Calculated properties

| formula | symmetry | functional | remark | energy of mixing from YScZnIn and LaScZnIn in the P42/mmc structure [meV/atom] |
|---|---|---|---|---|
| LaYSc2Zn2In2 | P-4m2 | PET-OMat-S (machine-learned potential) | doubtful: the cell and its end members may not have kept one structure | -4.233 |